When Ag substituting for Fe in fcc Fe in Fm-3m (1 in 27) is calculated with DFT-LDA (remark: doubtful: it includes the strain energy of another functional's geometry), the substitution energy is 1.09 eV.
We ran DFT (PBEsol) on Ga substituting for Cd (site 5 of 6) in Cd2SSe in Pmm2 (1 in 16) and found that its substitution energy is 0.69 eV.
When Ni substituting for Pd in La2Pd2Pb in P4/mbm (1 in 12) is calculated with DFT (r2SCAN), the substitution energy is 1.19 eV.
When Sb replacing Te (SbTe) (site 1 of 7) in ordered WS0.25Te1.75 in P3m1 (substitution level 1/28) is calculated with vdW-DF2 (remark: doubtful: it includes the strain energy of another functional's geometry), the substitution energy is 1.13 eV.